Simulation summary

According to r2SCAN with HSE06 band edges, Nb on Si's site in GeSi3 (P-4m2) (an ordered alloy, on the 2g site with 2 Si + 2 Ge neighbours at a mean 2.38 Å, with the pure elements as reservoirs) (remark: not checked against measurements) has an energy of defect formation with the Fermi level at the gap centre of 2.95 eV and a lowest-formation-energy charge state at midgap of 0.00 e. According to rev-vdW-DF2 with HSE06 band edges, a Pd interstitial in h-BN (chemical potentials referenced to the elemental phases) (remark: a lower state may be missing; not checked against measurements) has an energy of defect formation with the Fermi level at the gap centre of 2.95 eV and a lowest-formation-energy charge state at midgap of 0.00 e. At the HSE06 level, Y substituting for Si in 4H-SiC (at the 2a Wyckoff position, CN = 4 (C), d_avg = 1.88 Å, Δμi = 0 for all exchanged species, referenced to the pure elements) (remark: a hybrid suits this metal reservoir poorly; not checked against measurements) shows an energy of defect formation with the Fermi level at the gap centre of 3.49 eV, a lowest-formation-energy charge state at midgap of -1 e, a ΔEf(q = +1) with the Fermi energy at the VBM of 4.09 eV, a ΔEf(q = 0) with the Fermi energy at the VBM of 4.27 eV and a ΔEf(q = -1) with the Fermi energy at the VBM of 5.06 eV. According to HSE06, an O interstitial in cubic diamond (C) (chemical potentials referenced to the elemental phases) (remark: a lower state may be missing; not checked against measurements) has an energy of defect formation with the Fermi level at the gap centre of 7.23 eV, a lowest-formation-energy charge state at midgap of 0.00 e and a ΔEf(q = 0) with the Fermi energy at the VBM of 7.23 eV. According to HSE06, interstitial Mo in tetragonal BaTiO3 (P4mm) (with the pure elements as reservoirs) (remark: the perfect host is probably unstable at 0 K; a lower state may be missing; a hybrid suits this metal reservoir poorly; not checked against measurements) has an energy of defect formation with the Fermi level at the gap centre of 2.23 eV, a lowest-formation-energy charge state at midgap of 5 e, a ΔEf(q = +5) with the Fermi energy at the VBM of -6.18 eV, a ΔEf(q = +4) with the Fermi energy at the VBM of -4.37 eV, a ΔEf(q = +3) with the Fermi energy at the VBM of -2.23 eV and a ΔEf(q = +2) with the Fermi energy at the VBM of 0.24 eV. At the HSE06 level, a F interstitial in zinc-blende GaP (chemical potentials referenced to the elemental phases) (remark: a lower state may be missing; not checked against measurements) shows an energy of defect formation with the Fermi level at the gap centre of -1.74 eV, a lowest-formation-energy charge state at midgap of -1 e, a ΔEf(q = +1) with the Fermi energy at the VBM of -1.77 eV and a ΔEf(q = -1) with the Fermi energy at the VBM of -0.61 eV. At the HSE06 level, Zr on Zn's site in wurtzite ZnO (P63mc) (with the pure elements as reservoirs) (remark: a hybrid suits this metal reservoir poorly; not checked against measurements) shows an energy of defect formation with the Fermi level at the gap centre of -5.40 eV, a lowest-formation-energy charge state at midgap of 2 e and a ΔEf(q = +2) with the Fermi energy at the VBM of -7.95 eV. At the rev-vdW-DF2 with HSE06 band edges level, P substituting for Al in CuAu-I Ga0.5Al0.5As (chemically ordered alloy, elemental reservoirs (Δμi = 0 for all species)) (remark: not checked against measurements) shows an energy of defect formation with the Fermi level at the gap centre of 2.71 eV and a lowest-formation-energy charge state at midgap of 1 e.